compound & system & theory & remark & W 4f core-level binding-energy shift relative to the mean line inside the defect-free monolayer WSe$_2$ [eV] \\
\hline
a-HfO$_2$/1L-WSe$_2$ heterostructure & W atom (bonded to 5 Se at 2.49 to 2.53 Å and 2 W at 3.08 Å; 2.5 Å from the defect's centre; 3.2 Å into the monolayer WSe2 from the other interface) at a Se vacancy (charge 0; 1.6 Å into the monolayer WSe2 from the interface) in a stack & r²SCAN ΔSCF on HSE06+D3(BJ) geometries & atoms' shifts narrowly missed their lab check; one small model of the interface & -0.02 \\